First-principles data

Y₆Ni₂Bi in No. 71 was studied in r²SCAN, where its plasma frequency equals 1.43 eV, its rms Fermi velocity equals 1.53 ×10⁵ m/s, its resistivity times mean free path equals 40.1 ×10⁻¹⁶ Ω m², its lowest plasma frequency equals 1.40 eV, its highest plasma frequency equals 1.48 eV and its resistivity times mean free path along best axis equals 38.6 ×10⁻¹⁶ Ω m².